With rVV10, we obtain for Nb4CN3 (#221) (remark: doubtful: the cell and its end members may not have kept one structure) an energy of mixing ΔE_mix (reference states: NbC and NbN, both in space group Fm-3m) of -2.606 meV/atom.